Simulation summary

formula & space group & method & theoretical bandgap [eV] \\
\hline
Hf$_{2}$WPd & Cmmm & HSE06 & 0.00 \\
Ca3Pd2Au & P4/mmm & HSE06 & 0.00 \\